We ran r2SCAN+U+rVV10 on RbNaMnCl<sub>4</sub> (space group P2<sub>1</sub>/m) and found that its largest sphere-integrated spin magnetic moment is 4.29 μB. When Ti3PtGa2 (space group P4/mmm) is calculated with r²SCAN, the largest sphere-integrated spin magnetic moment is 0.71 μB. When Rb<sub>2</sub>Gd<sub>2</sub>TeS<sub>3</sub> (space group P3m1) is calculated with r2SCAN+rVV10, the largest sphere-integrated spin magnetic moment is 6.98 μB. We ran r²SCAN on ordered Ti<sub>7</sub>Ta<sub>0.5</sub>Nb<sub>0.5</sub> (space group Amm2) and found that its largest sphere-integrated spin magnetic moment is 0.82 μB. When MgGaCrS<sub>4</sub> (space group Imma) is calculated with r²SCAN, the largest sphere-integrated spin magnetic moment is 2.76 μB and the energy of the lowest competing magnetic order relative to the lowest altermagnetic order is -30 meV per magnetic atom. When La<sub>4</sub>CoAu<sub>3</sub> (space group P4/mmm) is calculated with r²SCAN, the largest sphere-integrated spin magnetic moment is 1.66 μB. We ran r2SCAN+U+rVV10 on TiVI6 (space group P-31m) and found that its largest sphere-integrated spin magnetic moment is 2.51 μB. We ran r²SCAN on La<sub>2</sub>CrPt<sub>3</sub>As<sub>4</sub> (space group P-4m2) and found that its largest sphere-integrated spin magnetic moment is 3.50 μB. We ran r²SCAN on Zr3Ga2 (space group P4/mbm) and found that its largest sphere-integrated spin magnetic moment is 0.57 μB. We ran r²SCAN on Ca2FeIr4Si3 (space group P-4m2) and found that its largest sphere-integrated spin magnetic moment is 3.02 μB. When AgAs2O6 (space group C2/m) is calculated with r²SCAN, the largest sphere-integrated spin magnetic moment is 0.46 μB. We ran r2SCAN+rVV10 on Na<sub>3</sub>Tl<sub>3</sub>AgCl<sub>8</sub> (space group C2/m) and found that its largest sphere-integrated spin magnetic moment is 0.39 μB. When MgCrRh2 (space group P4/mmm) is calculated with r²SCAN, the largest sphere-integrated spin magnetic moment is 3.00 μB. When SrMn<sub>2</sub>Ge<sub>2</sub> (space group I4/mmm) is calculated with r²SCAN, the largest sphere-integrated spin magnetic moment is 3.80 μB. We ran r2SCAN+U+rVV10 on Cs2MgNiCl6 (space group P-3m1) and found that its largest sphere-integrated spin magnetic moment is 1.67 μB. We ran r2SCAN+U on Li<sub>6</sub>Pu<sub>2</sub>O<sub>7</sub> (space group P-1) and found that its largest sphere-integrated spin magnetic moment is 3.48 μB. We ran r²SCAN on Ce<sub>2</sub>Al<sub>2</sub>Sn (space group Cmcm) and found that its largest sphere-integrated spin magnetic moment is 1.19 μB. We ran r²SCAN on Na2AgNpS4 (space group P2/m) and found that its largest sphere-integrated spin magnetic moment is 2.83 μB. When Ti<sub>2</sub>VZnC (space group P4/mmm) is calculated with r²SCAN, the largest sphere-integrated spin magnetic moment is 1.02 μB. When Sr3CoO5 (space group I4/mcm) is calculated with r2SCAN+U, the largest sphere-integrated spin magnetic moment is 2.94 μB. When high-pressure cubic PdF<sub>2</sub> is calculated with r²SCAN, the largest sphere-integrated spin magnetic moment is 1.36 μB, the average spin splitting in the highest 1 eV of occupied states is 0.043 eV, the mean spin splitting ⟨ΔE<sub>s</sub>⟩ of the empty bands (lowest 1 eV) is 0.020 eV and the energy of the lowest competing magnetic order relative to the lowest altermagnetic order is 2.9 meV per magnetic atom. We ran r2SCAN+U on Ra2Fe(HP2O7)(P2O7) (space group P1) and found that its largest sphere-integrated spin magnetic moment is 4.07 μB. When SrGaOsO5 (space group C2/c) is calculated with r²SCAN, the largest sphere-integrated spin magnetic moment is 1.17 μB and the energy of the lowest competing magnetic order relative to the lowest altermagnetic order is -19 meV per magnetic atom. We ran r2SCAN+rVV10 on C<sub>4</sub>H<sub>16</sub>Ga<sub>2</sub>MnN<sub>4</sub>S<sub>4</sub> (space group C2/c) and found that its largest sphere-integrated spin magnetic moment is 4.23 μB and its energy of the lowest competing magnetic order relative to the lowest altermagnetic order is -0.8 meV per magnetic atom.